Simulation summary

DD-r2SCAN predicts that Ni_C in cubic diamond (carbon) (net spin 3 μB at charge -1 and 2 μB at charge -2) has an E(2-/-) - E_VBM of 4.85 eV and an E_CBM - E(2-/-) of 0.74 eV.
HSE06 predicts that Nb_Si in 4H-silicon carbide (P63mc) (on the 2a site with 4 C neighbours at a mean 1.88 Å) (remark: less sure for a partly filled d or f shell; the host's gap may be too narrow) has an E(0/+) - E_VBM of 2.09 eV, an E_CBM - E(0/+) of 1.04 eV, an E(-/0) - E_VBM of 2.78 eV and an E_CBM - E(-/0) of 0.36 eV.
r²SCAN gives Ni_Ga in monoclinic gallia (in its lowest form at each charge) (remark: not checked against measurements) an E(0/+) - E_VBM of 0.78 eV, a pressure coefficient of the (+1/0) transition level relative to the valence band maximum of 16 meV/GPa and a ∂(E_CBM − ε(+1/0))/∂P of 29 meV/GPa.
DD-r2SCAN gives Co_Zr in monoclinic zirconium oxide (P21/c) (net spin 4 μB at charge +1 and 5 μB at charge 0) (remark: the same atoms are lower as another defect; the spin is unsure; the host itself traps this carrier about as well) an E(0/+) - E_VBM of 0.76 eV and an E_CBM - E(0/+) of 5.25 eV.